Calculated properties

formula, case, functional, remark, "E_surf (mean of both faces, relative to the crystal and free HF and H2O at 0 K) [J m-2]", excess energy over the bulk monoclinic (P21/c) polymorph and free HF and H₂O molecules at 0 K [meV per cation]
a free-standing (100) film of 6 cation layers cut from non-polar orthorhombic (Pbcn) ZrO2, "indexed on a 5.0 × 5.6 × 5.2 Å cell, with 1 × (O replaced by 2 F) on each face per 29 Å² cell", one-shot HSE06 on r²SCAN+rVV10 orbitals and geometries, not checked against measurements; the Pbcn crystal isn't quite a minimum, 0.43, 238.1